Calculated properties

ωB97X-D3(BJ) run on reactant complex (RC) for the ligand-exchange reaction MoO2Cl2 + In(CH3)3 → MoO2(CH3)Cl + In(CH3)2Cl in the gas phase, spin-zero state finished: r_In–Cl (bond formed during the reaction) = 4.85 angstrom, In-Cl MBO (bond formed on reaction) = 0.00